Computed values

Calculations on a S atom occupying an As lattice site in orthorhombic ZnAs with r2SCAN with HSE06 band edges yield a transition level ε(+1/-1) measured from the VBM of 0.57 eV and a transition level ε(+1/-1) measured down from the CBM of 0.34 eV.